First-principles data

Crystal & Space group & Method & Remark & Electron effective mass [mₑ] \\
\hline
Sn4SiGe3Se12 & P1 & rVV10 & - & 0.65 \\
Rb2HfBr4I2 & C2/m & AM05 & doubtful & 1.71 \\
trigonal K3O6RbSSe & P3m1 & GGA-PBEsol & - & 1.95 \\
monoclinic Cu2LuTe4Y & P2/m & r2SCAN+D3(BJ)-ATM & - & 0.27 \\
monoclinic AgBr3INa3 & Cm & r2SCAN+D3(BJ)-ATM & - & 0.38 \\
Na2HgSnSe3S & P1 & r²SCAN & - & 0.26 \\
orthorhombic ordered Si0.25Sn0.25Ge0.5O2 & Imm2 & GGA-PBEsol & - & 0.25 \\
tetragonal ordered In0.5Al0.5Sb0.25As0.75 & P-4m2 & LAK & - & 0.07 \\
Ba2TiSnS6 & R-3 & TASK & - & 0.95 \\
monoclinic MgNa2Te4Zr & P2/m & MS0 & doubtful & 0.32 \\
orthorhombic aluminum arsenate (AlAsO4) & Cmmm & GGA-PBEsol & - & 0.30 \\
orthorhombic BaCdF4 & Cmcm & r²SCAN & - & 0.55 \\
monoclinic Al2Hf2O7 & C2/m & r²SCAN & - & 0.60 \\
tetragonal Al2BGaN4 & I-42m & rMS-RPBEl & - & 0.40 \\
tetragonal Br2Cl4Rb2Zr & I4/mmm & r²SCAN & doubtful & 1.78 \\
cubic AgLiS & F-43m & GGA-PBEsol & - & 0.10 \\